At the HSE06-D3(BJ)//r2SCAN+rVV10 level, the reaction Cl* + H* → HCl(g) (recombinative desorption) with one atom from each of two neighbouring top atoms that aren't dimerised (SiH-Cl and SiH-H) on Si(001)-(2×1):H surface, apart from the reacting sites (2.36 nm² cell) (remark: not checked against measurements) shows a reaction energy to the separated products of 0.93 eV, a ΔEr to the adsorbed product state, prior to desorption of 0.77 eV and a desorption energy of the volatile product of 0.16 eV.
According to r2SCAN + transition-state theory, H at an interstitial site in amorphous In-Zn oxide (In:Zn = 2:1 at. ratio) (168-atom sample no. 1) (remark: a learned potential made the glass; not checked against measurements) has a ratio of proton to deuteron diffusion coefficients at 100 °C of 1.6, a ratio of proton to deuteron diffusion coefficients at 200 °C of 1.5, a ratio of proton to deuteron diffusion coefficients at 300 °C of 1.5 and a ratio of proton to deuteron diffusion coefficients at 400 °C of 1.4.
According to rev-vdW-DF2, an interstitial of Se within the atomic layer of unsupported monolayer 2H-WSSe (Janus) (remark: the same atoms are lower as another defect; such values missed their lab check) has a (+2/+1) thermodynamic transition level above the valence band edge of -0.33 eV, a (+2/+1) thermodynamic transition level below the conduction band edge of 2.08 eV, a vacuum-referenced (+2/+1) charge transition level of -5.97 eV, a (+1/0) thermodynamic transition level above the valence band edge of 0.13 eV, a (+1/0) thermodynamic transition level below the conduction band edge of 1.61 eV and a vacuum-referenced (+1/0) charge transition level of -5.51 eV.
At the LC-ωPBE-D3(BJ)/SMD//B3LYP-D4 level, the reaction of liquid water with GeH(SiH3)F-H (a cluster model of SiGe) that breaks the Ge-H bond (3 further explicit waters, in pure water, associative path) (remark: this method missed its lab check; ωB97M-V's barriers for Ge and SiGe are far above those from measured etch rates) shows an overall free-energy barrier ΔG‡ (25 °C, largest climb from the reactants or any earlier minimum) of 136.9 kJ/mol and a base-10 logarithm of the per-bond Eyring rate (s⁻¹) in neat water at 25 °C of -11.2.
At the r²SCAN level, bulk InP (F-43m) in which 3.12% of the phosphorus sites are occupied by oxygen (impurity density 6.1×10²⁰ cm⁻³) (periodic array of neutral dopants, at the undoped r2SCAN+rVV10 lattice, no spin-orbit coupling) (remark: not checked against measurements; its carriers are neither clearly free nor bound; the conduction band edge is ill-defined) shows a conduction band edge shift ΔEc on doping (lowest split level) of -0.732 eV, a spectral weight of the lowest sublevel of the split CBM of 49 %, a doping-induced energy shift of the second level from the bottom of the split CB edge manifold of 0.394 eV and a spectral weight (split conduction band edge, 2nd-lowest level) of 43 %.
At the scalar-relativistic r2SCAN level, a free pair of neutral silver and iodine atoms (lowest electronic state found, spin-unrestricted) shows a net number of unpaired electrons at 0.35 Å of 0.00, a net number of unpaired electrons at 0.4 Å of 0.00, a net number of unpaired electrons at 0.45 Å of 0.00, a net number of unpaired electrons at 0.5 Å of 2, a net number of unpaired electrons at 0.6 Å of 2 and a net number of unpaired electrons at 0.8 Å of 2.
According to GGA-PBEsol, the band of the rock of CH3 bonded to O (6 modes per cell) at the reacting site after the step O-H* + Hf(OMe)4 → O-Hf(OMe)3* + MeOH on α-cristobalite SiO2(101) surface with 4.9 single silanol groups per nm² (1.6 nm² cell) (remark: not checked against measurements; the product may have lower forms; rough, from few k-points) has a total in-plane IR intensity per cell (both components added) of 110 km/mol.
According to PBEsol on HSE06 geometries, the point defect Li_i in m-hafnia (charge 0, spin 1/2, about C1 symmetry, nucleus: Hf with 7 O at 2.05 to 2.26 Å, 5.62 Å from the atom with the most spin) (remark: this charge is never the stable one) has a net spin within the atom's Voronoi cell of 0.014 electrons.
According to transition-state theory on ωB97M-V//r2SCAN+rVV10, bis(ethylcyclopentadienyl)ruthenium adsorbed on a full inhibitor layer of dichlorodimethylsilane (bound by SiMe2Cl2 + H* → SiC2H6Cl* + HCl; 2.6 per nm²) on non-crystalline Si3N4 with 4.3 surface NH2 and 4.3 surface NH per square nanometer (1.16 nm² cell, gas at 10 Pa) (remark: not checked against measurements; one patch of a glass that a learned potential made; the slab has a lower form; with estimated vibrations) has a log10(equilibrium coverage) of the molecularly adsorbed species at 250 °C, as a fraction of sites and with reactions neglected of -6.0.
According to r2SCAN+rVV10//rev-vdW-DF2, the reaction MoF5* + H* → MoF4* + HF* on Si-terminated Mo3Si(110) (remark: this method puts whole depositions too far uphill; a bond is so stretched that an adsorbate may be little more than its pieces) has a surface reaction energy ΔE, each adsorbate in its own cell of 0.49 eV.
According to detailed balance with unit sticking on rev-vdW-DF2, MoH2Cp2 adsorbed on Mo(321) (remark: this method missed its lab check on binding energies) has a log10 of the thermal desorption rate constant k_des in s⁻¹ at 200 °C of -32.3, a log10 of the thermal desorption rate constant k_des in s⁻¹ at 300 °C of -23.6 and a log10 of the thermal desorption rate constant k_des in s⁻¹ at 400 °C of -17.6.
At the r²SCAN level, a Ga atom (bonded to 4 O at 1.83 to 1.86 Å) in amorphous phase of InGaZnO4 (270 K/ps quench) (defect-free, quenched sample 8) (remark: such values missed their lab check; a learned potential made the glass) shows a quadrupole interaction constant C_Q of the ⁷¹Ga nucleus of -19.2 MHz and an EFG tensor asymmetry of 0.05.
At the harmonic transition-state theory on RPBE//rev-vdW-DF2 level, the elementary step *CH3C(O)CHC(CH2)O → *CH3CCHC(CH2)O + *O over Sc/Si-terminated ScSi(010) (lattice parameters ordered c < a < b) (remark: the program warned about an electronic state; the surface itself rearranges) shows a decadic logarithm of the forward rate coefficient in s⁻¹ at 200 °C of -4.9, a decadic logarithm of the forward rate coefficient in s⁻¹ at 300 °C of -1.9, a decadic logarithm of the forward rate coefficient in s⁻¹ at 400 °C of 0.2 and a log10(k_rev/s⁻¹) at 300 °C, per site at unit coverages of -1.4.
At the r²SCAN level, Sc- and Ta-codoped o-HfO2 (Pca2₁), Sc at 12.5% and Ta at 12.5% of the cation sublattice (stress-free, one quasi-random Hf24Sc4Ta4O64 cell) shows a ⟨ε^S⟩, static relative permittivity of 22.9, a static dielectric tensor component ε11 at fixed strain, with 1 along the long axis a of 20.3, a constant-strain static dielectric constant, b-axis component of 25.0 and a static dielectric constant along the polar c axis at fixed strain of 23.5.
At the r2SCAN+rVV10 level, the etch step (*Ge)2(*GeH)GeH + H2O(g) + NH3(g) → (*Ge)2(*GeH)Ge(OH) + H2(g) + NH3(g) (H2O replacing H, with NH3 as the proton's relay) on H-Ge(100) surface (2×1, 1 H on each dimer atom) (1.28 nm² cell) shows a Ge-O distance at the transition state (a bond that the reaction forms) of 1.87 Å, a N-H distance at the transition state (a bond that the reaction forms) of 1.03 Å, a H-H distance at the transition state (a bond that the reaction forms) of 1.07 Å, a scissile O–H bond length in the transition structure of 1.93 Å, a scissile N–H bond length in the transition structure of 1.25 Å and a scissile Ge–H bond length in the transition structure of 1.84 Å.
According to r2SCAN+rVV10, adsorbed Rh cluster of size n = 2 on Ru(0001) (lowest heaped or upright form) has a shortest Rh-Rh internuclear distance in the cluster of 2.35 Å, a closest contact with a surface Ru atom of 2.43 Å, a net Bader charge of the cluster of -0.13 e, a total Hirshfeld spin moment of the cluster of 2.4 Bohr magnetons and a cluster/support interaction energy with the isolated cluster kept at its adsorbed geometry (positive for attraction) of 4.69 eV.
According to LC-ωPBE-D3(BJ)/SMD//B3LYP-D4, the cleavage of the Si–O bond by aqueous H2F3⁻ in the Si(OSiH3)2(OH)-OSiH3 cluster model of SiO2 (3 further explicit waters, etchant at 1 mol/L, associative path) (remark: this method missed its lab check) has a Gibbs energy change ΔG for forming the prereaction complex from the separated reactants at 25 °C of 26.1 kJ/mol, a ΔG(separated reactants → TS1) for Si-F formation with 2 H transfers at 25 °C of 55.6 kJ/mol, a G_rel of the 1st intermediate (adduct, T = 25 °C, referenced to separated reactants) of 42.8 kJ/mol, a TS2 free energy referenced to the free reactants (H-transfer step, T = 25 °C) of 47.2 kJ/mol, a ΔG of the second intermediate vs. separated reactants (adduct, 25 °C) of 42.5 kJ/mol and a ΔG(separated reactants → Si-O cleavage TS3) at 25 °C of 47.4 kJ/mol.
At the r2SCAN-D4//rev-vdW-DF2 level, gaseous MoCl5 in the saturated vapor over solid Mo2Cl10 (molecular crystal, space group C2/m, 3 formula units per primitive cell) (remark: the same calculation in rev-vdW-DF2 missed its lab check on differences between like compounds; melting and decomposition are ignored; the crystal's vibrations may need more k-points; the crystal's electronic state is unsure) shows a vapor mole fraction yi at P_sat = 1 Torr of 1.
At the RPBE ΔSCF on r2SCAN+rVV10 geometries level, a C atom (in CO; bonded to O, and to Al of the surface) of the adsorbed product of the step Mo(CO)6 → Mo(CO)5* + CO* on adsorbate-free Al (111) facet (coverage 0.91 per nm²) (remark: not checked against measurements; the product may have lower forms) shows a chemical shift ΔEb of the C 1s photoelectron line after adding the work function of the surface without adsorbates, taking C attached to O and Mo in gas-phase Mo hexacarbonyl as zero of -3.46 eV.
At the rev-vdW-DF2 level, an ordered monolayer of the phosphonic acid C2H7O3P (R-PO(OH)2 → RPO3H* + ½ H2, R = ethyl) on pristine (100) face of TiN (4.48 molecules per nm², 2 per cell) (remark: not checked against measurements) shows an average reaction energy per adsorbate (uncoated surface and gas as reference, negative = favourable) of -3.17 eV, an energy change per unit area on reaction of the gas with the uncoated surface (negative if energy is released) of -14.2 eV/nm² and a work function Φ of the uncoated substrate of 3.18 eV.
According to HSE06 on r2SCAN+rVV10 geometries, oxygen-deficient antipolar Pbca ZrO2 with cation fractions of 6.25% Y and 3.12% Ce compensated by vacancies at 1.56% of the oxygen positions (stress-free, one quasi-random Zr29Y2CeO63 cell) (remark: not checked against measurements) has a calculated VBM–CBM gap (counting any defect levels) of 3.91 eV.
At the optB86b-vdW on r2SCAN geometries level, interstitial tungsten diffusion in TaC (tantalum monocarbide) in #225 (remark: not checked against measurements) shows a 3D migration barrier of 0.54 eV and a formation energy of the highest transition state for W migration, referenced to bulk W of 11.98 eV.
At the DD-PBE0 level, oxygen vacancy in amorphous mixed Ga–Zn oxide, metal ratio Ga:Zn = 5:1 (174-atom sample no. 8, Fermi level at the conduction band minimum, against ½O2) (remark: a learned potential made the glass; not checked against measurements) shows a formation plus migration energy for long-range diffusion, from the lowest-energy site, charge state +2 of 6.30 eV.
According to harmonic transition-state theory on rev-vdW-DF2, the reaction Al(CH3)3Cl* → Al(CH3)3* + Cl* on W(110) (remark: this method missed its lab check on barriers; the barrier may be far too high, as the path may not begin at the reactant's lowest pose; further bonds break past the saddle) has a log10(k_rev/s⁻¹) at 300 °C, per site at unit coverages of 2.6.